DFT results

Tl4I3F (Immm) was studied in r2SCAN+rVV10, where its splitting of the top two valence bands equals 0.55 eV.